First-principles data

We ran r²SCAN+rVV10 on a surface Rh atom (bonded to 9 Rh, and to Zn of the adsorbate; level with the adsorbate-free surface's top heavy atom; one of 3 alike) beside reacted ZnEt2 (split into C2H5Zn (on Rh) and C2H5 (on Rh)) on clean Rh(111) (coverage 1.01 per nm²) (remark: other products may be lower) and found that its shortest bond length Rh-Rh is 2.65 Å, its longest bond length Rh-Rh is 2.72 Å and its bond length Rh-Zn (to the adsorbate) is 2.57 Å.